First-principles data

formula  symmetry  case  functional  E_f [eV/atom]
Hf₃Nb₃C₂N₄  C2/m  ordered, space group C2/m, 33% unlike pairs  optB88-vdW  -1.52